First-principles data

| crystal | symmetry | case | functional | remark | result |
|---|---|---|---|---|---|
| ditantalum silicide | I4/mcm | jump of one host Ta atom into a neighboring Ta vacancy, migration path of 3.26 Å, initial-to-final site vector (0.5, 0.17, 0) in crystal coordinates | RPBE | not checked against measurements | activation barrier for the jump 4.25 eV |
| niobium metal | Im$\bar{3}$m | jump of one solute Sb atom into a neighboring Nb vacancy, migration path of 2.86 Å, initial-to-final site vector (0.5, 0.5, 0.5) in crystal coordinates | RPBE | not checked against measurements | activation barrier for the jump 0.68 eV |
| ZrAl | Cmcm | jump of one host Zr atom into a neighboring Zr vacancy, 4.27 Å jump with fractional vector 0, 0, 1 | GGA-PBEsol | not checked against measurements; may depend on the cell's size | activation barrier for the jump 3.98 eV |
| pentatungsten trisilicide | I4/mcm | jump of one host W atom into a neighboring W vacancy, atom hopping 3.02 Å into the W(4b) position from W(16k), displacement (0.08, 0.28, -0.25) in lattice coordinates | GGA-PBEsol | not checked against measurements | activation barrier for the jump 3.87 eV; backward hop barrier 3.07 eV |